Simulation summary

At the DFT (PBEsol) level, ZnSbP (R3m, #160) shows a Debye temperature ΘD from the average sound velocity of 263.7 K. According to DFT (PBEsol), HgInPSe (R3m, #160) has an average volume per atom of 27.0 Å³/atom.